DFT results

Q: What does PBE+D3 give for the hexagonal diamond elemental tin(10-10) surface (P6_3/mmc, no. 194) (H-terminated 11.9 Å slab) (remark: doubtful: it includes the strain energy of another functional's geometry)?
A: The surface energy γ relative to the bulk crystal and gas-phase H2 is 0.521 J m-2.

Q: What does PBEsol give for the ordered Si0.5Sn0.5(11-20) surface (P6_3mc, no. 186) (H-terminated 6.3 Å slab)?
A: The surface energy γ relative to the bulk crystal and gas-phase H2 is 0.309 J m-2.

Task: estimate the PBE result for the Ge5Si(100) surface (I-4m2, no. 119) (H-terminated 8.1 Å slab).
Answer: surface energy γ relative to the bulk crystal and gas-phase H2 0.314 J m-2

Q: What does PBEsol give for the SnSi5(100) surface (I-4m2, no. 119) (H-terminated 4.0 Å slab)?
A: The surface energy γ relative to the bulk crystal and gas-phase H2 is 0.196 J m-2.

Q: What does PBE give for the ordered Sn0.5Ge0.5(010) surface (Imm2, no. 44) (H-terminated 6.6 Å slab)?
A: The surface energy γ relative to the bulk crystal and gas-phase H2 is 0.397 J m-2.

Q: What does PET-MAD-S 1.6 (machine-learned potential) give for the ordered Si0.5Ge0.5(11-20) surface (P3m1, no. 156) (H-terminated 7.9 Å slab)?
A: The surface energy γ relative to the bulk crystal and gas-phase H2 is 0.315 J m-2.

Q: What does r2SCAN give for the (10-10) surface of R8 Ge (R-3) (6.5 Å film, hydrogen-capped) (remark: doubtful: it includes the strain energy of another functional's geometry)?
A: The surface energy γ relative to the bulk crystal and gas-phase H2 is 0.278 J m-2.

Q: What does LAK give for the carbon(111) surface (Fd-3m, no. 227) (H-terminated 4.1 Å slab) (remark: doubtful: it includes the strain energy of another functional's geometry)?
A: The surface energy γ relative to the bulk crystal and gas-phase H2 is -1.179 J m-2.

Task: estimate the PBE result for the (11-20) surface of Sn2GeSi (R3m) (8.6 Å film, hydrogen-capped) (remark: doubtful: it includes the strain energy of another functional's geometry).
Answer: surface energy γ relative to the bulk crystal and gas-phase H2 0.365 J m-2

Q: What does r2SCAN give for the (001) surface of diamond cubic Si (Fd-3m) (8.2 Å film, hydrogen-capped)?
A: The surface energy γ relative to the bulk crystal and gas-phase H2 is 0.519 J m-2.

Task: estimate the LDA result for the 3C-carborundum(110) surface (H-terminated 7.7 Å slab).
Answer: surface energy γ relative to the bulk crystal and gas-phase H2 -0.175 J m-2

Q: What does SevenNet-l3i5 (machine-learned potential) give for the (11-20) surface of GeSi3 (R3m) (5.8 Å film, hydrogen-capped)?
A: The surface energy γ relative to the bulk crystal and gas-phase H2 is 0.211 J m-2.

Task: estimate the LDA result for the wurtzite tin monocarbide(11-20) surface (P6_3mc, no. 186) (H-terminated 3.5 Å slab).
Answer: surface energy γ relative to the bulk crystal and gas-phase H2 -0.318 J m-2

Q: What does PET-OMat-S (machine-learned potential) give for the ordered Sn0.75Ge0.25(11-20) surface (P3m1, no. 156) (H-terminated 4.5 Å slab)?
A: The surface energy γ relative to the bulk crystal and gas-phase H2 is 0.340 J m-2.

Q: What does r2SCAN give for the SnGe5(010) surface (Imm2, no. 44) (H-terminated 18.5 Å slab) (remark: doubtful: it includes the strain energy of another functional's geometry)?
A: The surface energy γ relative to the bulk crystal and gas-phase H2 is 0.379 J m-2.

Q: What does PET-MAD-S 1.6 (machine-learned potential) give for the Si3Ge2Sn(100) surface (Imm2, no. 44) (H-terminated 8.0 Å slab)?
A: The surface energy γ relative to the bulk crystal and gas-phase H2 is 0.331 J m-2.

Task: estimate the PBE result for the SnSi2Ge3(010) surface (Imm2, no. 44) (H-terminated 12.1 Å slab) (remark: doubtful: it includes the strain energy of another functional's geometry).
Answer: surface energy γ relative to the bulk crystal and gas-phase H2 0.243 J m-2